r²SCAN predicts that Ru-99 Mossbauer data on La$_4$Ru [I4$_1$/amd, #141] has a Ru isomer shift δ (vs. Ru metal) of 0.22 mm/s, an electric quadrupole interaction parameter eQV_zz for ruthenium of -1.65 mm/s, a ruthenium electric field gradient (V$_{zz}$) of -21.3 ×10²¹ V/m² and an asymmetry parameter η of the Ru EFG tensor of 0.00.
r²SCAN predicts that Ru-99 Mossbauer data on ordered Ba$_{0.5}$Sr$_{0.5}$RuO$_4$ [R-3, #148] has a Ru isomer shift δ (vs. Ru metal) of 0.46 mm/s, an electric quadrupole interaction parameter eQV_zz for ruthenium of 0.12 mm/s, a ruthenium electric field gradient (V$_{zz}$) of 1.55 ×10²¹ V/m² and an asymmetry parameter η of the Ru EFG tensor of 0.00.
r2SCAN+rVV10 predicts that Ru-99 Mossbauer data on Br$_6$LiRu [C2/m, #12] has a Ru isomer shift δ (vs. Ru metal) of -0.33 mm/s, an electric quadrupole interaction parameter eQV_zz for ruthenium of -0.22 mm/s, a ruthenium electric field gradient (V$_{zz}$) of -2.85 ×10²¹ V/m² and an asymmetry parameter η of the Ru EFG tensor of 0.56.
r²SCAN predicts that Ru-99 Mossbauer data on LaPdRuY [F-43m, #216] has a Ru isomer shift δ (vs. Ru metal) of 0.05 mm/s and an electric quadrupole interaction parameter eQV_zz for ruthenium of 0.00 mm/s.
r²SCAN gives the 99Ru Mössbauer spectrum of RuNbO4 [I41md] a Ru isomer shift δ (vs. Ru metal) of -0.49 mm/s, an electric quadrupole interaction parameter eQV_zz for ruthenium of 0.58 mm/s, a ruthenium electric field gradient (V$_{zz}$) of 7.54 ×10²¹ V/m² and an asymmetry parameter η of the Ru EFG tensor of 0.06.
r²SCAN gives Ru-99 Mossbauer data on In$_3$RuSc$_2$ [P6$_3$/mmc, #194] a Ru isomer shift δ (vs. Ru metal) of -0.55 mm/s, an electric quadrupole interaction parameter eQV_zz for ruthenium of -0.13 mm/s, a ruthenium electric field gradient (V$_{zz}$) of -1.71 ×10²¹ V/m² and an asymmetry parameter η of the Ru EFG tensor of 0.00.
r²SCAN gives Ru-99 Mossbauer data on AlRhRuZr [F-43m, #216] a Ru isomer shift δ (vs. Ru metal) of -0.40 mm/s and an electric quadrupole interaction parameter eQV_zz for ruthenium of 0.00 mm/s.
r²SCAN gives Ru-99 Mossbauer data on ordered RuGe$_{0.5}$Si$_{0.5}$ [P4/mmm, #123] a Ru isomer shift δ (vs. Ru metal) of -0.54 mm/s, an electric quadrupole interaction parameter eQV_zz for ruthenium of 0.04 mm/s, a ruthenium electric field gradient (V$_{zz}$) of 0.51 ×10²¹ V/m² and an asymmetry parameter η of the Ru EFG tensor of 0.00.